Simulation summary

Crystal, System, Theory, Remark, Result
hydroxylated (101) face of α-cristobalite SiO2 with 4.9 OH nm⁻² present as single silanols, "band of the Hf-O stretch of OH bonded to Hf (the higher in wavenumber of 2 such; one mode per cell) at the reacting site before the step Hf-O-H* + SiMe3(NMe2) → Hf-O-SiMe3* + HNMe2 (earlier: HfCl4 binds at O-H and loses Cl as HCl, then H2O replaces the grafted group's Cl with OH, releasing HCl (three times)), 1.6 nm² cell", rev-vdW-DF2, -, average length of the stretching bonds 1.928 Å
amorphous Si3N4 with surface NH2 (4.3 nm⁻²) and NH (4.3 nm⁻²), "band of the antisymmetric N-H stretch of hydrogen-bonded NH2 bonded to Si (one mode per cell) at the reacting site after the step N-H* + SiMe3(NMe2) → N-SiMe3* + HNMe2, 1.2 nm² cell", r2SCAN+rVV10, "one small patch, and a learned potential made the glass; the product may have lower forms", average length of the stretching bonds 1.010 Å; Cartesian interatomic force constant along the bond 42.2 eV/Å²
clean 2×1-reconstructed Si(001) surface, "band of the symmetric N-H stretch of NH2 bonded to Ge (one mode per cell) at the reacting site after the step NH3(g) → NH2* + H* (at neighbouring atoms of two dimers in one row (bare Ge and bare Ge)), 2.4 nm² cell", r2SCAN+rVV10, the product may have lower forms, average length of the stretching bonds 1.016 Å; Cartesian interatomic force constant along the bond 40.9 eV/Å²
pristine Mo(110) slab, "band of the C-C stretch of CH bonded to two C and Mo (mixed with the C-C stretch of CH bonded to two C and two Mo; bend of CH bonded to two C and two Mo; one mode per cell) at the reacting site after the step RuCp2 → Ru(C5H5)* + C5H5*, 1.1 nm² cell", rev-vdW-DF2, the product may have lower forms, average length of the stretching bonds 1.445 Å